compound & space group & case & theory & remark & result \\
\hline
sulfur-vacancy–hydrogen complex near the interface of amorphous-Al2O3-capped monolayer MoS2 & - & defect depth 1.5 Å from interface 1, host monolayer MoS2 & TASK & one site in one model; the same calculation in HSE06 missed its lab check & ε(0/-1) − E_VBM (monolayer MoS2) 1.32 eV \\
HfSiO4 & I41/amd & F on O's site next to P on Si's site, in its lowest form at each charge & DD-r²SCAN & the pair may not be bound; not checked against measurements & trap level E_t − E_v (+2/0) 4.70 eV; pressure coefficient of the energy separation from the VBM up to the (+2/0) level 3 meV/GPa; pressure derivative of the (+2/0) level depth below the conduction-band minimum 21 meV/GPa \\
the gas-phase silylation Ti(CH3CH(CH3)O)4 + SiH4 → Ti(CH3CH(CH3)O)3(SiH3) + CH3CH(CH3)OH & - & - & ωB97X-D3(BJ) & - & new Ti–Si bond length in the first product 2.54 Å; Mayer bond order of the first product's new titanium–silicon bond 0.88; Hirshfeld stockholder charge on the first product's titanium atom 0.49 e; d(H–O) of the new bond in the second product 0.96 Å; MBO of the newly formed H–O bond in product 2 0.98 \\
CH3CH2I(ad) → C2H5(ad) + I(ad) on Cp/Ru(0001) (Cp precoverage 1.9 × 10¹⁴ cm⁻²) & - & surface cell area 1.59 nm² & rev-vdW-DF2 & this method missed its lab check on clean surfaces' barriers; further bonds break past the saddle & activation energy from the adsorbed reactant 0.11 eV; reverse barrier referenced to the products adsorbed separately 1.51 eV \\
interstitial C near the interface of nitrided SiO2 on the polar faces of 4H-SiC & - & 5.4 Å into the 4H-SiC from interface 2, the C face, (000-1), of 4H-SiC against nitrided SiO2, bonded to 1 C + 2 Si at charge +2, bonded to 4 Si at charge -2 & HSE06 & one site in one model; the defect moves or rebonds away from this site; its depth differs with its charge; this method missed its lab check; includes rebonding & E_opt(-1 → -2) above E_V of 4H-SiC 3.65 eV; Franck-Condon shift in the final state of the -1 → -2 charge transition 0.68 eV; E_opt(-2 → -1) above E_V of 4H-SiC 2.30 eV; Franck-Condon shift in the final state of the -2 → -1 charge transition 0.67 eV; mass-weighted displacement ΔQ between charge states -1 and -2 9.4 amu^½ Å \\
monoclinic As2Te3 & - & Cd-for-As substitution (CdAs), Wyckoff position 4i, 6-fold coordinated by Te, average bond length 2.87 Å & DD-RSH-CAM & - & nearest-neighbor Cd-Te distance (charge state -1) 2.91 Å; cadmium displacement from the lattice site in the -1 charge state 0.16 Å \\
wurtzite Zn0.67Mg0.33O with Si on 2.08% of the cation sites and compensating vacancies on 2.08% of the cation sites & - & stress-free, one quasi-random Zn30Mg16SiO48 cell & HSE06 & not checked against measurements & thickness coupling coefficient kt² 11.9 % \\
α-cristobalite SiO2(101) with 4.9 single Si-OH groups per nm² & - & reaction O-ZnMe* + O3 → O-Zn(OOOMe)* (oxidant's insertion; following O-H* + ZnMe2 → O-ZnMe* + CH4; the grafted Zn is bonded to one O of the surface), 1.63 nm² surface cell & ωB97M-V//r²SCAN+rVV10 & not checked against measurements; its electronic state is in doubt; the surface has already gained unpaired spins & E_ads of the unreacted molecule (negative = bound) -0.69 eV \\